tetragonal ThZr3N4I4 in I4mm | rev-vdW-DF2 (remark: doubtful: the cell and its end members may not have kept one structure) | formation energy referenced to the P4/nmm phases of ThNI and ZrNI 17.39 meV/atom